Computed values

Crystal; System; Theory; Remark; Calculated change in the band gap on doping (between the host-like band edges) [eV]
GaN (P63mc) with Te on 2.08% of the N sites (9.2×10²⁰ cm⁻³); periodic array of neutral dopants, at the undoped r2SCAN lattice, no spin-orbit coupling; LAK on r2SCAN geometries; the same calculation in HSE06 missed its lab check; -0.129